With PBEsol, we obtain for Cd2SSe (P4/mmm) (at 4 GPa) a density of states within about 0.2 eV of the Fermi level of 0.116 states/eV per atom.

Calculations on C2N2Nb3Zr (Pm) with PBEsol yield a density of states within about 0.2 eV of the Fermi level of 0.550 states/eV per atom.

With LAK, we obtain for Mg4In2SbAs (P4/mmm) (remark: doubtful) a density of states within about 0.2 eV of the Fermi level of 0.395 states/eV per atom.

With LDA, we obtain for β′-AgZn (Pm-3m) (+2% uniaxial strain along [111]) a density of states within about 0.2 eV of the Fermi level of 0.238 states/eV per atom, a mean Fermi velocity of 14.65 10⁵ m/s, an energy relative to the unstrained cell of 3.252 meV/atom and a uniaxial stress, positive in tension of 3.618 GPa.

With PBEsol, we obtain for Hf2NbO6 (P-3m1) (+0.75% uniaxial strain along [1-100]) a density of states within about 0.2 eV of the Fermi level of 0.687 states/eV per atom, an energy relative to the unstrained cell of 0.298 meV/atom and a uniaxial stress, positive in tension of 1.375 GPa.

Calculations on ScHfCu2 (P4/mmm) (+1% uniaxial strain along [100]) with PBE yield a density of states within about 0.2 eV of the Fermi level of 1.141 states/eV per atom, an energy relative to the unstrained cell of 0.251 meV/atom and a uniaxial stress, positive in tension of 0.503 GPa.

Calculations on CoMnY (Imma) (+2% biaxial strain in the (001) plane) with vdW-DF-C09 yield a density of states within about 0.2 eV of the Fermi level of 1.007 states/eV per atom, a spin polarisation near the Fermi level of -4.71 % and a largest spin moment on one atom of 2.205 μB.

With PBE, we obtain for NaCl-type yttrium arsenide a density of states within about 0.2 eV of the Fermi level of 0.111 states/eV per atom, a Drude plasma energy (mean over directions) of 2.288 eV and a resistivity times mean free path, ρλ (mean over directions) of 65.00 10⁻¹⁶ Ω m².

Calculations on Ag3Sb (P-6m2) (+2% biaxial strain in the (0001) plane, other dimensions held) with LAK (remark: doubtful) yield a density of states within about 0.2 eV of the Fermi level of 0.327 states/eV per atom and a mean Fermi velocity of 10.29 10⁵ m/s.

With PBEsol, we obtain for GeHfPt (P-62m) (at 2 GPa) a density of states within about 0.2 eV of the Fermi level of 0.339 states/eV per atom.

With PBEsol, we obtain for HfSeTe (P3m1) a density of states within about 0.2 eV of the Fermi level of 0.231 states/eV per atom and a mean Fermi velocity of 4.321 10⁵ m/s.

With PBEsol, we obtain for a nanosheet of O6ReW (remark: doubtful) a density of states within about 0.2 eV of the Fermi level of 0.235 states/eV per atom.